Calculated properties

We ran r²SCAN on V4AlC3 MAX phase and found that its Fermi velocity (RMS average) is 2.55 10⁵ m/s.